Calculated properties

According to r2SCAN+rVV10, monoclinic V$_2$GaBiS$_6$ (space group P2$_1$/m) has a spacing between the uppermost valence band and the next one of like spin of 0.25 eV.